Task: estimate the transition-state theory on r²SCAN+rVV10 (no better than guessing on published processes) result for the initial uptake of (cyclopentadienyl)tris(dimethylamido)hafnium after the inhibitor isopropanol (100 Pa; a layer with a one-molecule gap in each cell wherever it stays) on bare W(110) versus amorphous SiO2 with 4.1 OH per nm² (precursor at 10 Pa) (remark: this method missed its lab check on sticking probabilities; first steps on ideal surfaces, not a film's selectivity; one patch of a glass that a learned potential made; the slab has a lower form; this approach missed its lab check on selectivity; uptake on SiO2 is rough; uptake on W(110) is rough).
Answer: log10 of the uptake rate ratio of W(110) to SiO2 at 150 °C -12.6, log10 of the uptake rate ratio of W(110) to SiO2 at 250 °C -12.3 and log10 of the uptake rate ratio of W(110) to SiO2 at 350 °C -12.1